First-principles data

At the r2SCAN level, Ir at the Al position in 2H-AlN (charge -1, 3 unpaired electrons) shows a displacement of Ir from the lattice site of 0.15 Å.